Simulation summary

Compound; Space group; Functional; Crystallographic density Dx [g/cc]; E_hull (compound itself excluded from the hull) [meV per atom]; Crystal binding energy relative to isolated atoms [eV atom⁻¹]; Density of states at the Fermi level [per eV per atom]
VAg6F12; No. 148; r2SCAN; 5.41; 17; 3.45; 0.33